First-principles data

1. inverse trirutile Cr2MoO6: r2SCAN+U me* (DOS) 1.3 m0, effective DOS Nc (T = 300 K) 3.7e+19 per cm³, energy of the next same-spin conduction band above the lowest conduction band 0.32 eV, valence-band hole effective mass 5.3 m0, hole DOS mass mdh 13 m0, valence band effective density of states Nv at 300 K 1.1e+21 per cm³
2. Ag3RuCl7 (Cm): HSE06 theoretical bandgap energy 0.9 eV
3. NiPd4Pt (C2/m): r2SCAN (ρλ)_max (worst transport axis) 10.7 ×10⁻¹⁶ Ω m², transport spin polarization 16 %
4. La4Ga3Ge (Pmm2): r2SCAN ΔHf -0.8 eV per atom
5. HfZrCo2 (P4/mmm): r2SCAN net magnetization 0.35 T, electron spin polarisation at εF 59 %
6. CaTi4(AsO4)6 (R-3): r2SCAN me* (∥ ab) 7.3 m0, electron effective mass along the c axis 35 m0
7. K2AuAt (P2_1/m): HSE06 theoretical min. direct gap 1.55 eV, theoretical fundamental gap including spin–orbit effects 1.40 eV, theoretical minimum direct band gap with spin-orbit coupling 1.51 eV
8. Sc(Se2O6)(SeO3) (Cc): r2SCAN NN Se–O separation 1.60 angstrom, NN Sc–O separation 2.05 angstrom
9. PdGeF6 (R-3): r2SCAN mean Bader effective charge QB of Pd 1.43 e, mean Bader effective charge QB of Ge 2.81 e, mean Bader effective charge QB of F -0.71 e
10. NaMn2InBr6 (C2/c): r2SCAN+U+rVV10 ⟨V_Bader⟩(Na) 9.8 Å^3, ⟨V_Bader⟩(Mn) 15.4 Å^3, ⟨V_Bader⟩(In) 31.0 Å^3, ⟨V_Bader⟩(Br) 42.4 Å^3
11. C12H8Ca2O6 (P2_1/c): r2SCAN+rVV10 mean Bader effective charge QB of Ca 1.63 e, mean Bader effective charge QB of H 0.19 e, mean Bader effective charge QB of C 0.26 e, mean Bader effective charge QB of O -1.32 e
12. ScMnRu2 (P4/mmm): r2SCAN G 86.1 GPa, Young's modulus (Y) 221 GPa, Poisson ratio 0.28, theoretical density 8.48 g/cm^3, bulk modulus B 168 GPa, universal anisotropic index 0.13
13. Sr3Cu2Ga4 (C2/m): r2SCAN ⟨V_Bader⟩(Sr) 20.7 Å^3, ⟨V_Bader⟩(Cu) 21.8 Å^3, ⟨V_Bader⟩(Ga) 27.0 Å^3
14. Fr2MnFe(CN)6 (Fm-3m): r2SCAN shifted to the HSE06 gap long-wavelength refractive index 1.78, high-frequency dielectric constant 3.17, real refractive index (589 nm) 1.81, Abbe number (νd) 35, lowest photon energy with direct absorption coefficient α_dir ≥ 1 μm⁻¹ 5.33 eV, theoretical onset–gap separation (E_onset − E_gap) 0.42 eV
15. Rb2TiBr2Cl4 (I4/mmm): r2SCAN+SOC spin-splitting energy ΔE (VB) 0.00 meV, VB spin-splitting coefficient α 0.00 eV Å, conduction band spin-splitting energy 0.00 meV, SOC-induced spin-splitting parameter α (conduction band) 0.00 eV Å
16. Rb3PrTm2Te6 (C2/m): HSE06 (remark: 4f levels left out) theoretical min. direct gap 2.59 eV
17. RbNaTaCl6 (P-31c): r2SCAN+rVV10 ΔHf -1.9 eV per atom
18. Ca2NiO3Br (P4/nmm): r2SCAN+U+rVV10 ωp 1.22 eV, Fermi-surface rms average of vF 2.34 ×10⁵ m/s, ρ0λ product 87.8 ×10⁻¹⁶ Ω m², lowest plasma frequency ωp 0.28 eV, maximum Drude plasma frequency 1.48 eV, ρλ along the most favorable axis 60.5 ×10⁻¹⁶ Ω m²
19. BaMg2Sb2 (I4/mmm): r2SCAN+SOC spin-splitting energy ΔE (VB) 0.00 meV, VB spin-splitting coefficient α 0.00 eV Å, conduction band spin-splitting energy 0.00 meV, SOC-induced spin-splitting parameter α (conduction band) 0.00 eV Å
20. C12H11Br2NO4 (P-1): HSE06 theoretical min. direct gap 4.33 eV, theoretical fundamental gap including spin–orbit effects 4.25 eV
21. AgAl6 (P-1): r2SCAN reflectivity at 450 nm 85 %, reflectivity at 550 nm 82 %, reflectivity at 633 nm 80 %, reflectivity at 650 nm 79 %
22. RhPCl2 (P3m1): r2SCAN+rVV10 NN P–Cl separation 2.01 angstrom, NN Rh–P separation 2.25 angstrom, NN Rh–Cl separation 2.57 angstrom
23. Rb2Ni3F8 (C2/m): r2SCAN+U valence band effective density of states Nv at 300 K 5.6e+20 per cm³, splitting between the top valence band and the next same-spin band 0.08 eV, energy separation between the spin-up and spin-down valence-band maxima 0.01 eV
24. MgIr2Si2 (I4/mmm): r2SCAN NN Ir–Si separation 2.37 angstrom, NN Mg–Ir separation 2.94 angstrom